First-principles data

According to PBEsol, the (110) surface of Ti3WIr2 (P4/mmm) (8.8 Å film) has a surface energy of 2.46 J/m². According to HSE06, MnCu2O5 (C2/m, No. 12) has a density of states within about 0.4 eV of the Fermi level of 0.240 states/eV per atom. At the r2SCAN+D3(BJ)-ATM level, Ca2RuAgO6 (R3, No. 146) shows a largest spin moment on one atom of 1.248 μB. At the r2SCAN level, the neutral O vacancy (V_O) (site 4 of 4) in Zn2GeSi2O8 (P-1, No. 2) (cell size N_atoms = 26) shows a calculated widest gap near the Fermi level of 2.543 eV and a calculated gap between filled and empty levels of 2.543 eV.